Calculated properties

formula, case, method, length of the longest Ru-C bond within the adsorbed species [Å], longest intra-adsorbate C-C bond length [Å]
Ru(C6H6)(chd) adsorbed on Al-terminated RuAl(100), "chd: 1,3-cyclohexadiene", rev-vdW-DF2, 2.26, 1.54